Simulation summary

* amorphous-phase InGaZnO4, nearest metal to an H on metal at an O vacancy holding one H (charge -1; with two electrons trapped on metals): LAK on r2SCAN geometries (remark: such values missed their lab check, which had only other elements; a learned potential made the glass; most sites may ionize in a larger cell; some sites include a lasting rearrangement of the glass; most sites are probably less stable than at charge +1) unsigned ¹¹⁵In QCC (C_Q), avg. of 13 In sites 284 MHz, magnitude of the ¹¹⁵In NQCC C_Q, lowest of 13 In-occupied sites 92 MHz, largest absolute ¹¹⁵In quadrupole coupling constant C_Q among 13 sites where the atom is In 410 MHz, SD (1σ) of abs(C_Q) for ¹¹⁵In over 13 In sites 87 MHz, size of the quadrupole coupling C_Q of ¹¹⁵In (mean over the 5 sites where it's bonded to 4 O and 1 H) 276 MHz, size of the quadrupole coupling C_Q of ¹¹⁵In (mean over the 6 sites where it's bonded to 5 O and 1 H) 251 MHz